Computed values

[r2SCAN meta-GGA] tetragonal Ni3 Pt1 (I4/mmm, #139): reflectance at 450 nm = 70 %, reflectance at 550 nm = 69 %, reflectance at 633 nm = 69 %, reflectance at 650 nm = 70 %
[r2SCAN+rVV10] monoclinic Ag2 Cd1 Ge1 Se1 Te3 (Cm, #8): effective mass of holes at 16° to the bc-plane normal = 0.20 m_0, hole effective mass at 16° from the c axis = 0.78 m_0, effective hole mass parallel to b = 1.8 m_0